compound; symmetry; case; method; remark; result; measured
chalcopyrite-type CuPN2; -; -; r²SCAN+rVV10; -; magnetization M 0.00 μ_B/atom; -
europium protactinium sulfide (EuPaS4); I4_1/amd; -; DFT (r2SCAN); -; "maximum magnetic moment on an individual atom 6.38 Bohr magnetons; saturation magnetic polarisation J_s 0.00 T; energy advantage of parallel spin alignment over the best alternative arrangement -32 meV per magnetic atom"; -
manganese iron sulfide (Mn3FeS6); R-3; -; DFT (r2SCAN); -; "mean free path above which phonons carry half of the heat at room temperature (Boltzmann transport, r²SCAN) 17.4 nm; Γ_4ph/Γ_total of heat-carrying phonons (r2SCAN, 300 K) 5.31 %"; -
rhodium germanide (Rh5Ge3); Pbam; -; DFT (r2SCAN); -; "modulus of rigidity 61 GPa; Young's modulus (Y) 165 GPa"; -
gamma-Nb4N3; I4/mmm; -; DFT (r2SCAN); -; "width of the photon-energy interval showing hyperbolic behaviour 0.00 eV; CIELAB chroma 4; perceptual lightness L* 83; CIE a* -1; CIELAB yellow-blue coordinate b* 3; minimum plasma energy over polarizations 4.38 eV"; -
indium tin sulfide (In2SnS); I-42d; -; Boltzmann equation in r²SCAN; without scattering by electrons; "ratio of κ_L in the most conductive direction to that in the least conductive at room temperature (Boltzmann transport, r²SCAN) 1.07; 300 K lattice thermal conductivity (LTC) in the lowest-κ direction from r2SCAN Boltzmann transport calculations 4.13 W/(m K); r2SCAN BTE lattice thermal conductivity at room temperature, averaged over x, y and z 4.33 W/(m K)"; -
27R-silicon carbide; -; (10-11) face; DFT (r2SCAN); may be polar; surface energy 3.34 J/m²; SiC (hexagonal, P63mc): mean surface energy = 3 J/m²
lanthanum palladium oxide (LaPdO3); Pnma; -; anisotropic Eliashberg theory in r²SCAN; -; r2SCAN superconducting critical temperature from the anisotropic Eliashberg equations 9.7 K; -
Ta2Mo intermetallic; I4/mmm; -; r²SCAN+rVV10; -; bulk elastic modulus 228 GPa; -
bismuth tungsten oxide (Bi3WO7); C2; -; r²SCAN+U with the gap of HSE06, with independent particles; -; "optical constant k of the film at 365 nm 0.47; film RI at 365 nm 3.09"; -
La6Fe11Al3 intermetallic; I4cm; -; DFT (r2SCAN); -; "mass density 6.24 g cm⁻³; decomposition energy ΔE_d (compound minus competing phases) 38 meV/atom; cohesive energy of the solid 4.39 eV/atom; electronic density of states at the Fermi level N(E_F) 0.81 per eV per atom"; -
Na5YO4; Pbca; -; hybrid DFT (HSE06); -; E_form -1.83 eV/atom; -